| formula | symmetry | method | current spin polarization along the optimal direction [%] | maximum altermagnetic spin splitting [eV] | average altermagnetic (AM) splitting of opposite-spin bands [eV] | E(lowest non-altermagnetic order) − E(lowest altermagnetic order) [meV per magnetic atom] |
|---|---|---|---|---|---|---|
| VAsO$_{4}$ | P2$_{1}$/c, No. 14 | r2SCAN+U | 0.00 | 0.00 | 0.000 | -3.9 |